First-principles data

With r²SCAN, we obtain for CsAu<sub>2</sub>Sn<sub>2</sub> (No. 12) a mass density of 7.73 g/cm³, a ΔE vs. competing phases of 5 meV/atom, a crystal binding energy relative to isolated atoms of 3.13 eV/atom and a density of states at the Fermi energy of 0.27 per eV per atom.